Computed values

With LAK with a full core hole on r2SCAN geometries, we obtain for an O atom (neighbours Ga at 1.82 Å (which has 4 O), Ga at 2.08 Å (4 O), In at 2.15 Å (6 O), In at 2.27 Å (6 O); 2.36 Å from the defect) at an O vacancy (charge 0; the missing O was bonded to 1 In and 2 Ga; nearest metals In at 1.5 Å, Ga at 1.8 Å, Ga at 2.5 Å, Ga at 3.0 Å and Ga at 3.6 Å) in non-crystalline In-Ga oxide of metal composition In:Ga = 1:1 (convolved with a 1 eV broadening function, energies calibrated on the observed peak of ZnO) (remark: not checked against measurements; a learned potential made the glass) a peak cross-section of the O K-edge absorption (1st of 4 peaks) of 1.11 Mb, a peak cross-section of the O K-edge absorption (2nd of 4 peaks) of 0.53 Mb, a peak cross-section of the O K-edge absorption (3rd of 4 peaks) of 0.56 Mb and a peak cross-section of the O K-edge absorption (4th of 4 peaks) of 0.45 Mb.